Computed values

At the ωB97M-V with measured sublimation enthalpies and rev-vdW-DF2's formation energy of the solid level, the reaction Cu(hfac)(vtms)(g) + 3/2 [AlCl3]2(g) + 7/2 H2(g) → CuAl2(s) + Al(hfac)Cl2(g) + vtms(g) + 7 HCl(g) (hfac: hexafluoroacetylacetonate, vtms: vinyltrimethylsilane, SiC5H12) (remark: this method missed its lab check) shows a reaction enthalpy at 298 K of 6.73 eV. According to ωB97M(2) with measured sublimation enthalpies and rev-vdW-DF2's formation energy of the solid, the reaction MoO2Cl2(g) + 3 SiH3CH3(g) → MoSi2(s) + SiCl2(g) + 2 CO(g) + 15/2 H2(g) + CH3(g) (remark: the same calculation in ωB97M-V missed its lab check) has a reaction enthalpy at 298 K of 4.10 eV. At the ωB97M(2) with measured sublimation enthalpies and rev-vdW-DF2's formation energy of the solid level, the reaction Ti(N(CH3)2)4(g) + 3/2 [AlCl3]2(g) + 5/2 H2(g) → Al3Ti(s) + 4 CH3NCH2(g) + 9 HCl(g) (remark: the same calculation in ωB97M-V missed its lab check) shows a reaction enthalpy at 298 K of 15.50 eV. According to ωB97M-V with measured sublimation enthalpies, the reaction Ir(CH2CHCHCH2)Cp(g) + 47/2 N2O(g) → Ir(s) + 9 CO2(g) + 47/2 N2(g) + 11/2 H2O(g) (remark: this method missed its lab check) has a reaction enthalpy at 298 K of -73.98 eV.